{"formula": "unsupported (101) nanosheet comprising 2 cationic layers of t-Hf0.5Zr0.5O2 (P42/nmc)", "case": "top and bottom each with 4 replacement(s) of one O by 2 F per 45 Å² cell, alternating atomic layers of Hf and Zr, (hkl) in the 3.6 × 3.6 × 5.2 Å setting", "xc": "r2SCAN+rVV10", "remark": "not checked against measurements; the film left that phase as it relaxed, and what it became depends on the search", "⟨dM–O⟩ for μ_3-O at the lower-E_vac surface [Å]": 2.09, "mean Bader (AIM) charge per O atom bonded to 3 cations at the face whose vacuum level lies lower [e]": -1.30}